Calculated properties

Al2O3 in R-3 was studied in B3LYP, where its theoretical smallest valence-to-conduction band gap at the same k-point equals 8.130 eV. In experiments on Al2O3 (α, R-3c), the band gap is 8.7 eV (single crystal).
LaBiAl2O6 in Imm2 was studied in DFT-PBEsol, where its effective mass of electrons equals 0.35 m0.
LuAuPF in R3m was studied in DFT-PBE, where its enthalpy of formation equals -1.6 eV atom⁻¹.
ScZnAlO4 in R3m was studied in PW91, where its effective mass of electrons equals 0.40 m0.
CrVCN in Pm (on the lattice of CrHfCN) was studied in DFT-PBEsol (remark: doubtful), where its magnetization M equals 0.1 μB/atom.
Within DFT (r2SCAN), a 2D sheet of WMo3SSe7 (in-plane strain: -2%, biaxial) (remark: doubtful) is found to have an effective mass of electrons of 0.63 m0.
Within GLLB-SC, WMo3S2Se6 in Cm (-1.5% biaxial strain in the (100) plane) (remark: doubtful) is found to have an effective mass of electrons of 0.55 m0.
BiRuTi2O6 in R3 was studied in DFT-PBEsol, where its ρ equals 7.374 g/cm^3, its mean NN distance equals 2.013 Å, its unit-cell parameter a equals 5.452 Å, its lattice parameter c equals 13.17 Å and its average distance from the Ti site to its first coordination shell equals 1.989 Å.